First-principles data

DFT-r2SCAN run on Hf-Fe compound HfFe (space group Pm-3m) finished: total magnetic moment per atom = 0.00 μB/atom
DFT-r2SCAN run on Hf-Mn-Ru compound Hf4MnRu5 (space group P4/mmm) finished: single-crystal elastic constant C11 = 375 GPa, single-crystal elastic constant C12 = 119 GPa, single-crystal elastic constant C13 = 112 GPa, single-crystal elastic constant C33 = 371 GPa, single-crystal elastic constant C44 = 85.4 GPa, single-crystal elastic constant C66 = 92.6 GPa
DFT-r2SCAN run on zirconium zinc telluride (Zr6ZnTe2) (space group P-62m) finished: bulk modulus = 115 GPa
DFT-r2SCAN run on Gd-Co-Ni compound Gd3CoNi (space group C2/m) finished: plasma energy = 2.54 eV, rms Fermi velocity ⟨v_F²⟩^(1/2) = 2.68 ×10⁵ m/s, ρ0 × λ = 22.3 ×10⁻¹⁶ Ω m², minimum plasma frequency = 2.09 eV, largest intraband plasma frequency = 2.91 eV, ρλ product along the best axis = 17.7 ×10⁻¹⁶ Ω m²
DFT-r2SCAN run on RbAgC2 (space group P4/mmm) finished: V/N = 26.8 Å^3/atom
DFT-r2SCAN run on Sc3Ir2Sn3 (space group P-62m) finished: scandium 3d density of states at the Fermi energy per eV per scandium atom = 0.33, iridium 5d density of states at the Fermi energy per eV per iridium atom = 0.26, tin 5s density of states at the Fermi energy per eV per tin atom = 0.056, tin 5p density of states at the Fermi energy per eV per tin atom = 0.29
r²SCAN + spin-orbit coupling run on ordered PtSe0.5S0.5 (space group P-4m2) finished: r2SCAN Eg w/ SOC = 0.45 eV
DFT-r2SCAN run on Ti-V-W compound TiV2W (space group P4/mmm) finished: density of states at the Fermi level = 0.84 per eV per atom
DFT-r2SCAN run on Ca7GeN6 (space group Pbcn) finished: Ge 4s orbital occupancy per atom = 1.0, band center ε_4s − E_VBM of occupied Ge states = -10.20 eV, Ge 4p orbital occupancy per atom = 1.2, band center ε_4p − E_VBM of occupied Ge states = -3.28 eV, N 2p orbital occupancy per atom = 4.7, band center ε_2p − E_VBM of occupied N states = -1.21 eV
r²SCAN+rVV10 run on Sr-Ga-Bi compound SrGa2Bi2 (space group P2/m) finished: strontium 4d density of states at the Fermi energy per eV per strontium atom = 0.005, gallium 4s density of states at the Fermi energy per eV per gallium atom = 0.002, gallium 4p density of states at the Fermi energy per eV per gallium atom = 0.003, bismuth 6s density of states at the Fermi energy per eV per bismuth atom = 0.001, bismuth 6p density of states at the Fermi energy per eV per bismuth atom = 0.013
r²SCAN + spin-orbit coupling run on iron palladium arsenide (Fe3PdAs8) (space group P2/m) finished: MCA constant = 0.088 MJ/m³, MAE = 0.035 meV per magnetic atom
DFT-r2SCAN run on barium zinc indium germanide (Ba2Zn4InGe3) (space group P-4m2) finished: Ba 5p orbital occupancy per atom = 6.0, barycentre of the filled part of the Ba 5p band referenced to the Fermi energy = -13.53 eV, Zn 3d orbital occupancy per atom = 10, barycentre of the filled part of the Zn 3d band referenced to the Fermi energy = -7.48 eV, In 5s orbital occupancy per atom = 1.5, barycentre of the filled part of the In 5s band referenced to the Fermi energy = -5.31 eV